Simulation summary

When BaLaGa4 (P6/mmm) is calculated with PBEsol, the density of states within about 0.2 eV of the Fermi level is 0.620 states/eV per atom, the shear modulus (Hill average) is 40.03 GPa, the Young's modulus (Hill average) is 96.54 GPa, the elastic constant C11 is 126.1 GPa, the elastic constant C12 is 29.39 GPa and the elastic constant C13 is 26.32 GPa.